PBEsol run on cubic gold(1 1 1) surface (space group Im-3m, no. 229), slab thickness = 17.8 Å finished: surface formation energy = 1.22 J/m²; vs lab value: Au (fcc, Fm-3m): mean surface energy = 1.4 J/m²
PBEsol run on orthorhombic Ba3Al2Si2(1 0 0) surface (space group Immm, no. 71), slab thickness = 8.5 Å finished: surface formation energy = 0.83 J/m²
PBEsol run on trigonal AuCuSn2(11-20) surface (space group P-3m1, no. 164), slab thickness = 8.6 Å (remark: doubtful: it includes the strain energy of another functional's geometry) finished: surface formation energy = 0.88 J/m²
PBEsol run on rhombohedral LiNbS3(11-20) surface (space group R3c, no. 161), slab thickness = 9.5 Å (remark: doubtful: it includes the strain energy of another functional's geometry) finished: surface formation energy = 0.43 J/m²
MACE-MPA-0 (machine-learned potential) run on marcasite-type FeSe2 (space group Pnnm), (100) surface, 16.5 Å film finished: surface formation energy = 1.16 J/m²
LDA run on tetragonal PtNiSi2(1 1 0) surface (space group P4mm, no. 99), slab thickness = 4.6 Å finished: surface formation energy = 1.04 J/m²
PET-OMat-S (machine-learned potential) run on Sc2ZnAl (space group Fm-3m), (110) surface, 9.4 Å film finished: surface formation energy = 1.24 J/m²
MACE-MPA-0 (machine-learned potential) run on MgZn5O6 (space group P31m), (10-10) surface, 14.6 Å film finished: surface formation energy = 0.93 J/m²
MACE-MPA-0 (machine-learned potential) run on orthorhombic K2SnTe3(0 0 1) surface (space group Cmce, no. 64), slab thickness = 4.4 Å finished: surface formation energy = 0.14 J/m²
PBEsol run on RbCd4As3 (space group R-3m), (11-20) surface, 4.5 Å film finished: surface formation energy = 0.41 J/m²
PBEsol run on NiAs-type titanium arsenide(11-20) surface, slab thickness = 9.0 Å finished: surface formation energy = 1.62 J/m²
PBE run on monoclinic AgAlSSe(0 1 0) surface (space group Cc, no. 9), slab thickness = 12.5 Å finished: surface formation energy = 0.34 J/m²
PBE run on monoclinic Al6P3Sb2As(1 0 0) surface (space group C2, no. 5), slab thickness = 12.3 Å finished: surface formation energy = 0.60 J/m²
PBE run on L12 MnNi3 (space group Pm-3m), (111) surface, 8.2 Å film finished: surface formation energy = 1.99 J/m²
PBE run on tetragonal Cd2ZnSe3(1 0 0) surface (space group I-4m2, no. 119), slab thickness = 4.3 Å finished: surface formation energy = 0.22 J/m²
PBEsol run on tetragonal potassium aluminum tetrafluoride(1 0 0) surface (space group I-4m2, no. 119), slab thickness = 11.0 Å finished: surface formation energy = 0.18 J/m²
PBE run on alpha-diplatinum silicide(1 0 0) surface, slab thickness = 7.9 Å (remark: doubtful: it includes the strain energy of another functional's geometry) finished: surface formation energy = 1.57 J/m²
r2SCAN run on cubic sodium hexafluorobismuthate(0 0 1) surface (space group Fm-3m, no. 225), slab thickness = 8.6 Å finished: surface formation energy = 0.11 J/m²
MACE-MPA-0 (machine-learned potential) run on Ga2NP (space group Pmn21), (100) surface, 5.2 Å film finished: surface formation energy = 0.58 J/m²
PBE run on ZrPdSn (space group F-43m), (110) surface, 6.7 Å film (remark: doubtful: it includes the strain energy of another functional's geometry) finished: surface formation energy = 1.64 J/m²
PET-OMat-S (machine-learned potential) run on Ti2Sb (space group I4/mmm), (001) surface, 14.8 Å film finished: surface formation energy = 0.79 J/m²
SCAN run on dhcp aluminum(0001) surface (space group P63/mmc, no. 194), slab thickness = 4.7 Å finished: surface formation energy = 0.88 J/m²; vs lab value: Al (Fm-3m): mean surface energy = 1.1 J/m² (300 K, approximate)
LDA run on Ti2VMoN2 (space group Imm2), (100) surface, 4.0 Å film (remark: doubtful: it includes the strain energy of another functional's geometry) finished: surface formation energy = 2.31 J/m²
MEAM (force field) run on hexagonal titanium(10-10) surface (space group P6/mmm, no. 191), slab thickness = 18.5 Å finished: surface formation energy = 2.77 J/m²; vs lab value: Ti (phase not stated): mean surface energy = 1.7 J/m² (high temperature, printed temperature unit doubtful)